First-principles data

| formula | system | theory | remark | result |
|---|---|---|---|---|
| Pca2_1 HfO₂ (010) slab in vacuum (4 cation layers) | c as the polar axis, 2 O removed from each side per 26 Å² cell, 2 F added for every O removed | PBEsol on r²SCAN+rVV10 geometries | not checked against measurements; it may have no barrier to the lower form; only metastable | surface formation energy (mean of both faces, relative to the crystal and free HF and H2O at 0 K) -0.81 J m-2; E_form referenced to monoclinic P21/c bulk and free molecular HF and H₂O at 0 K -271.3 meV per cation; reaction energy relative to the bare film per O replaced by 2 F, consuming HF and releasing H₂O (negative if favorable) -2.224 eV; size of the vacuum-level shift from one face to the other 2.15 eV |
| Pca2_1 ZrO₂ (101) slab in vacuum (8 cation layers) | polarization along c, 1 F⁻ adsorbed on the positive surface and 1 O replaced by F on the negative surface per 37 Å² cell | r²SCAN+rVV10 | not checked against measurements | surface formation energy (mean of both faces, relative to the crystal and free HF and H2O at 0 K) 1.22 J m-2; E_form referenced to monoclinic P21/c bulk and free molecular HF and H₂O at 0 K 386.3 meV per cation; E_rel of the parent crystal (reference: bulk monoclinic P21/c) 34.8 meV per cation; energy of reaction of HF with the clean slab to give surface charges and H₂O, per charge pair (negative if downhill) -4.296 eV; vacuum level offset ΔE_vac (positive polar face minus negative polar face) -0.67 eV; change in ionization potential relative to the bare film (from the bulk VBM, averaged over both surfaces) 0.44 eV |
| a free-standing (001) film of 6 cation layers cut from monoclinic (P21/c) Hf0.5Zr0.5O2 | Hf and Zr in alternate planes, with 2 H2O taken up on each face per 27 Å² cell | PBEsol on r²SCAN+rVV10 geometries | the same calculation in r2SCAN+rVV10 missed its lab check | surface formation energy (mean of both faces, relative to the crystal and free H2O at 0 K) -0.14 J m-2; binding energy per adsorbed H₂O relative to the pristine film (negative for favorable binding) -1.461 eV |